Calculated properties

PET-MAD-S 1.6 (machine-learned potential) run on Au2PdIn [P4/mmm] finished: Voigt–Reuss–Hill shear modulus = 21.40 GPa, E_VRH = 60.51 GPa, elastic constant C11 = 140.3 GPa, elastic constant C12 = 115.1 GPa, elastic constant C13 = 103.0 GPa, elastic constant C33 = 134.9 GPa